Computed values

Na6SbAsO6 (space group Fmm2, no. 42) by r2SCAN meta-GGA → modulus of elasticity in shear 32 GPa, E-modulus 78 GPa
CaF2 (calcium fluoride) (space group P-62m, no. 189) by r2SCAN+rVV10 → modulus of elasticity in shear 51 GPa, E-modulus 130 GPa [observed: CaF2 (fluorite, Fm-3m): shear modulus 41.8 GPa (isotropic polycrystalline average); CaF2 (phase not stated): Young's modulus 112.6 GPa (polycrystal, 195 K, Hill average computed from single-crystal elastic constants)]
Ti3TaN4 (space group R-3m, no. 166) by r2SCAN meta-GGA → modulus of elasticity in shear 176 GPa, E-modulus 442 GPa
orthorhombic neodymium orthoborate by r2SCAN meta-GGA → modulus of elasticity in shear 58 GPa, E-modulus 151 GPa
KLaPd2 (space group Pmmn, no. 59) by r2SCAN meta-GGA → modulus of elasticity in shear 13 GPa, E-modulus 31 GPa
ordered Hg0.3Zn0.7SiAs2 (space group C2, no. 5) by r2SCAN meta-GGA → modulus of elasticity in shear 44 GPa, E-modulus 110 GPa
RbNa2Al4Hf6N13 (space group P-3m1, no. 164) by r2SCAN+rVV10 → modulus of elasticity in shear 100 GPa, E-modulus 248 GPa
V5O4 (space group C2/m) by r2SCAN meta-GGA → modulus of elasticity in shear 112 GPa, E-modulus 275 GPa